First-principles data

Formula & Space group & Case & Theory & Remark & Result \\
\hline
V15Ru & Pm-3m & - & DFT-r2SCAN & - & cell parameter a 5.956 Å \\
orthorhombic CaZrO3 & - & Pb_Ca center, 1-in-8 replacement & DFT-HSE06 & - & cell parameter a 5.772 Å; b-axis lattice constant 8.036 Å; unit-cell parameter c 5.608 Å; mean dopant-site bond length (CN = 8) 2.700 Å; volumetric strain based on volume per atom 1.248 % \\
Pt2GeSi(010) surface & Pmc21, orthorhombic & 12.0 Å slab & DFT-HSE06 & - & density of electronic states g(E) within roughly 0.2 eV on either side of the Fermi level 0.335 states/eV per atom \\
hexagonal delafossite ScCuO2 & - & Nb_Cu center, 1-in-8 replacement & DFT-r2SCAN & - & cell parameter a 3.217 Å; unit-cell parameter c 11.51 Å; mean dopant-site bond length (CN = 2) 1.931 Å; volumetric strain based on volume per atom 1.451 % \\
Nb2Fe3Co & P63/mmc, hexagonal & Zn_Fe center, 1-in-18 replacement & DFT-r2SCAN & - & density of electronic states g(E) within roughly 0.4 eV on either side of the Fermi level 1.000 states/eV per atom; spin polarisation of the electronic states near the Fermi level 11.92 %; net spin magnetic moment per cell 50.32 μB; maximum local spin moment 2.654 μB \\
Ti5Si3 & P63/mcm, hexagonal & Al_Si center, 1-in-18 replacement & DFT-r2SCAN & - & density of electronic states g(E) within roughly 0.4 eV on either side of the Fermi level 0.639 states/eV per atom \\
ThSi2-type YSi2 & I41/amd, tetragonal & Zr_Y center, 1-in-10 replacement & DFT-PBEsol & - & substitution energy 0.8 eV \\
Ba2CaRuO6 & Fm-3m, cubic & - & DFT-r2SCAN & not the ground state & atomic volume 15 Å^3/atom \\
Ti2MoSb & P4/mmm & (110) surface, 12.0 Å film & DFT-r2SCAN & - & specific surface energy 1.3 J m⁻² \\
Hf6CoGa2 & P-62m, hexagonal & - & DFT-HSE06 & - & density of electronic states g(E) within roughly 0.4 eV on either side of the Fermi level 0.754 states/eV per atom \\
Pt4Ni3Al2 & C2/m & Co substituting for Pt (next to 4 Al, 4 Ni and 4 Pt), 1 in 16 & DFT-HSE06 & doubtful: it relaxed to a cell whose proportions differ from the given one's by over 8% & substitution energy -5.2 eV \\
InGaNAs & Pmm2, orthorhombic & Va_In^0 center, supercell size: 32 atoms & TM & - & density of electronic states g(E) within roughly 0.4 eV on either side of the Fermi level 0.119 states/eV per atom \\